Ti3Mn3Ge2Si in P-62m
functional: r2SCAN meta-GGA
largest atomic moment: 3.22 μB
magnetisation: 0.67 T
size of the spin polarisation at Fermi level: 45 %
lead of parallel spins over the best other order: 94 meV per magnetic atom

Cu3 Y2 in Cmcm, #63
functional: r2SCAN meta-GGA
shear modulus: 17.3 GPa
Young's modulus: 48.3 GPa

Li1 O2 (01-15) in R-3m, #166
functional: r2SCAN meta-GGA
surface energy: 0.45 J/m²

emplectite (BiCuS2)
functional: r2SCANh
net moment: 0.00 μB per atom